| Crystal | Space group | System | Functional | Remark | Result |
|---|---|---|---|---|---|
| Nb1 Pd1 Te4 | P4/mcc | - | r2SCAN+rVV10 | - | formation energy per atom -0.4 eV atom⁻¹ |
| Au2 Ni9 O13 | Cm | - | r2SCAN | - | mass density 7.44 g/cc; E_hull (compound itself excluded from the hull) 70 meV per atom; E_coh 4.52 eV atom⁻¹; DOS at the Fermi level 0.26 per eV per atom |
| Ni1 O4 Zn2 | P4₁22 | - | r2SCAN+U | - | elastic shear modulus 71 GPa; Young's modulus E 188 GPa |
| Sn2SeS | Pmc21 | (011) surface | r2SCAN+rVV10 | - | specific surface energy 0.4 J/m² |
| Pm8Al3N6 | P21/m | - | r2SCAN | 4f levels left out | theoretical energy band gap 0.0 eV |
| Al9 Ba1 Ni2 | P6/mmm | - | r2SCAN | - | average volume per atom 18 A^3/atom |
| Ag6 Al2 Ta1 | I4/mmm | (109) face | the study of adsorption in HSE06+D4 (starting from r2SCAN's structures) | - | adsorption energy of oxygen from HSE06 with the D4 dispersion correction -1.93 eV |
| Cs1 Rb1 Te1 | F4̄3m | - | r2SCAN+rVV10 | - | elastic shear modulus 4 GPa; Young's modulus E 11 GPa |
| Ga1 Si1 Te1 | P3̄m1 | - | r2SCAN+D4 | - | theoretical energy band gap 0.9 eV |
| NaMoN2 | P63/mmc | - | r2SCAN | - | average volume per atom 11 A^3/atom |
| lead dioxide | P1̄ | - | PBEsol | - | elastic shear modulus 33 GPa; Young's modulus E 84 GPa |
| Hf1 N5 Sc2 Y2 | R3̄m | - | r2SCAN | - | formation energy per atom -2.0 eV atom⁻¹ |